{"compound": "an Al vacancy near the interface of pseudomorphic Al0.25Ga0.75N on GaN(0001)", "system": "1.6 Å into the Al0.25Ga0.75N from interface 1, the Ga face, (0001), of GaN against Al0.25Ga0.75N, at a site bonded to 4 N", "method": "HSE06 hybrid DFT", "remark": "one site in one model; a metastable level; the defect moves or rebonds away from this site; a broken-symmetry spin state; this method missed its lab check; includes rebonding", "vertical charge transition level above the GaN VBM (charge +2 → +1) [eV]": 2.02, "relaxation energy after the vertical transition from charge +2 to +1 [eV]": 1.04, "mass-weighted distortion ΔQ (+2/+1) [amu^½ Å]": 12.1}
{"compound": "N vacancy close to the GaN(1-100)/Si3N4 interface", "system": "0.5 Å from interface 2 on the GaN side, at a site with 3 Ga and 1 Si nearest neighbours", "method": "HSE06 hybrid DFT", "remark": "one site in one model; one charge is only metastable; this method missed its lab check", "vertical charge transition level above the GaN VBM (charge -3 → -2) [eV]": 3.41, "relaxation energy after the vertical transition from charge -3 to -2 [eV]": 0.66, "mass-weighted distortion ΔQ (-2/-3) [amu^½ Å]": 2.0}
{"compound": "interface-adjacent O interstitial in the SiO2/GaN(1-100) heterostructure", "system": "in amorphous SiO2, 0.7 Å from interface 1, coordinated by 2 Ga and 1 Si in charge state +2 and by 1 Ga and 1 Si in charge state -2", "method": "HSE06 hybrid DFT", "remark": "one site in one model; includes a wider rearrangement of the stack; the defect moves or rebonds away from this site; this method missed its lab check; includes rebonding", "vertical charge transition level above the GaN VBM (charge +1 → 0) [eV]": 2.96, "relaxation energy after the vertical transition from charge +1 to 0 [eV]": 1.94, "mass-weighted distortion ΔQ (+1/0) [amu^½ Å]": 18.7}
{"compound": "near-interface V_Ga at HfO2/GaN(0001)", "system": "3.5 Å inside GaN from its Ga-polar (0001) interface with HfO2 (interface 1), bonded to 4 N", "method": "HSE06 hybrid DFT", "remark": "one site in one model; the defect moves or rebonds away from this site; includes a wider rearrangement of the stack; not converged with the cell's size; an unsure charge correction; this method missed its lab check", "vertical charge transition level above the GaN VBM (charge +4 → +3) [eV]": 1.51, "relaxation energy after the vertical transition from charge +4 to +3 [eV]": 1.27, "mass-weighted distortion ΔQ (+4/+3) [amu^½ Å]": 3.2}